First-principles data

ferroelectric SrBi2Ta2O9, Si_Sr defect by DD-RSH-CAM -> nearest-neighbor Si-O distance (charge state +2) 1.64 Å, displacement of Si from the lattice site in charge state +2 1.07 Å, nearest-neighbor Si-O distance (charge state 0) 1.76 Å, displacement of Si from the lattice site in charge state 0 0.82 Å